{"formula": "MgSnP2O8", "sg": "C2/m", "case": "+0.5% biaxial strain in the (010) plane", "xc": "B3PW91", "computed electronic band gap [eV]": 5.1}
{"formula": "HfMn2Ga5", "sg": "I4/mmm", "case": "no spin", "xc": "vdW-DF-cx", "remark": "doubtful: it includes the strain energy of another functional's geometry", "energy difference ΔE with respect to the ferromagnetically initialised state [meV per Mn atom]": 451.9}
{"formula": "CeSc2In3", "sg": "P4/mmm", "case": "on the lattice of CeY2In3", "xc": "PBEsol", "near-Fermi-level density of states (DOS, window half-width ≈ 0.2 eV) [states/eV per atom]": 1.750, "degree of spin polarisation around EF [%]": 45.71, "maximum local spin moment [μ_B]": 0.784}
{"formula": "HfMo3S6Te2", "sg": "P3m1", "xc": "LDA", "near-Fermi-level density of states (DOS, window half-width ≈ 0.4 eV) [states/eV per atom]": 0.175}
{"formula": "Pd4Te3SeI8", "sg": "Cm", "xc": "rev-vdW-DF2", "formation energy from the elements [eV atom⁻¹]": -0.5}
{"formula": "V4RhPt", "sg": "F-43m", "xc": "TM", "near-Fermi-level density of states (DOS, window half-width ≈ 0.2 eV) [states/eV per atom]": 0.893}
{"formula": "rocksalt molybdenum mononitride", "xc": "HSE06", "near-Fermi-level density of states (DOS, window half-width ≈ 0.2 eV) [states/eV per atom]": 0.675, "⟨vF⟩ [10⁵ m/s]": 7.688}
{"formula": "AgCuZnSiS4", "sg": "I-4", "xc": "PET-OMAD-S+D3(BJ) (machine-learned potential)", "bulk elastic modulus [GPa]": 88}